DFT results

| compound | symmetry | case | functional | result | expt. |
|---|---|---|---|---|---|
| TaTiP | P-62m | - | GGA-PBE | theoretical density 9.32 g/cm3; formation energy ΔEcp relative to the most competing phases 121 meV per atom; E_coh 6.45 eV per atom; total density of states (TDOS) at EF 1.05 per eV per atom | - |
| PtK4Te4 | Pmmm | - | optB86b-vdW | theoretical density 4.62 g/cm3; formation energy ΔEcp relative to the most competing phases 83 meV per atom; total density of states (TDOS) at EF 0.23 per eV per atom | - |
| α-eucryptite (AlLiSiO4) | - | - | r²SCAN | theoretical density 2.67 g/cm3; formation energy ΔEcp relative to the most competing phases -24 meV per atom; E_coh 6.07 eV per atom | AlLiSiO4 (eucryptite): density = 2.67 g/cm³ (specific gravity) |
| Nb7Hf2B2C9 | Cmmm | ISPIN = 1 | r²SCAN | theoretical density 8.57 g/cm3; E_coh 7.56 eV per atom; total density of states (TDOS) at EF 0.24 per eV per atom | - |